{"formula": "BaPtAu4", "sg": "P-6m2", "xc": "r²SCAN", "magnetization M [μB per atom]": 0.00}
{"formula": "FeB", "sg": "Cmcm", "case": "transition: Curie", "xc": "r²SCAN linear response", "TC^MFA (linear response) [K]": 1165, "paramagnetic Curie temperature θp from linear-response theory [K]": 1165, "energy width of the spin-wave dispersion from a linear-response (LR) calculation [meV]": 568, "measured": "FeB (Pnma): Curie-Weiss temperature = 625 K"}
{"formula": "Cu₂Ni₂TeO₆", "sg": "C2/m", "xc": "r²SCAN+U", "shear modulus [GPa]": 37, "elastic modulus [GPa]": 101}
{"formula": "spinel cadmium aluminate", "xc": "derived from a search for surface states (r²SCAN)", "fraction of the bulk semilocal band gap retained at the surface [%]": 70}
{"formula": "antiperovskite Ni₃ZnC", "xc": "r²SCAN+rVV10", "K0 [GPa]": 220}
{"formula": "Cs2InBr5", "sg": "P4/mmm", "xc": "r²SCAN+rVV10", "ρ_calc [g/cm3]": 4.08, "E_compound − E_competing phases [meV per atom]": 34, "E_coh [eV/atom]": 3.01}
{"formula": "CoGeTeO₆", "sg": "Cm", "xc": "r²SCAN+U", "remark": "the crystal is unstable", "decomposition energy per O₂ released [eV per molecule]": 1.72}
{"formula": "Sb₄Se₃", "sg": "R3̄m", "xc": "r²SCAN+rVV10", "surface energy for the energetically favored orientation and termination [J/m2]": 0.16, "Φ (lowest-energy face, lowest-energy termination) [eV]": 4.78}
{"formula": "Li₂CdGeO₄", "sg": "I4̄2m", "xc": "HSEsol", "magnetization M [μB per atom]": 0.00}
{"formula": "Ca3Ag6As4S12", "sg": "R3", "xc": "r²SCAN", "ρ_calc [g/cm3]": 3.82, "E_compound − E_competing phases [meV per atom]": 13, "E_coh [eV/atom]": 3.53}
{"formula": "Th2GeAs", "sg": "R-3m", "case": "(10-14) surface", "xc": "r²SCAN", "surface energy γ [J/m2]": 0.91}
{"formula": "RhCuGa₂", "sg": "Cmme", "xc": "r²SCAN+rVV10", "shear modulus [GPa]": 84, "elastic modulus [GPa]": 217}
{"formula": "Cu3Mg5TaN6", "sg": "C2", "xc": "r²SCAN", "formation energy [eV/atom]": -0.61}
{"formula": "Sc(SH)S", "sg": "R3m", "xc": "r²SCAN", "average volume per atom [Å^3/atom]": 19.8}
{"formula": "Bi₂MgTe₄", "sg": "C2/m", "xc": "r²SCAN+rVV10", "average volume per atom [Å^3/atom]": 33.5}
{"formula": "AgTiTaO₅", "sg": "P1̄", "xc": "HSE06", "magnetization M [μB per atom]": 0.00}
{"formula": "LiFeIr₃Al", "sg": "P6̄", "xc": "r²SCAN", "formation energy [eV/atom]": -0.34}
{"formula": "Ti₆TaSnO", "sg": "Pmn2₁", "case": "(0 1 1) surface plane", "xc": "r²SCAN", "surface energy γ [J/m2]": 2.05}
{"formula": "CaMg₂Pd₉", "sg": "R3̄", "xc": "r²SCAN", "ρ_calc [g/cm3]": 9.11, "E_coh [eV/atom]": 3.97, "DOS(EF) [per eV per atom]": 0.412}
{"formula": "Rb₂TlBaLa₄Ta₅O₂₁", "sg": "C2/m", "xc": "PBEsol", "formation energy [eV/atom]": -2.95}
{"formula": "Mg2TlSn2As5", "sg": "P-4", "case": "(210) surface", "xc": "r²SCAN+rVV10", "remark": "may be polar", "surface energy γ [J/m2]": 0.78}
{"formula": "Li₂SrRuSi", "sg": "Cmcm", "xc": "r²SCAN", "average volume per atom [Å^3/atom]": 24.9}
{"formula": "Ac₂SbN", "sg": "P2₁/m", "xc": "r²SCAN", "average volume per atom [Å^3/atom]": 30.3}
{"formula": "Al₁₃AsP₁₀Se₃", "sg": "P3", "xc": "DD-r²SCANH with spin-orbit coupling", "minimum direct energy gap less the fundamental gap with the dielectric-dependent hybrid DD-r²SCANH [eV]": 0.03}